Cu(dmap) adsorbed on Al/Cu-terminated η2-CuAl(001) (axes b < c < a), dmap: 1-dimethylamino-2-propoxide | rev-vdW-DF2 | shortest bond from adsorbate Cu to surface Cu 2.42 Å | shortest bond from adsorbate Cu to surface Al 2.51 Å | shortest bond from adsorbate O to surface Al 1.81 Å | longest C-C bond length within the adsorbate 1.53 Å | Cu-O bond length within the adsorbate 2.07 Å | C-O bond length within the adsorbate 1.42 Å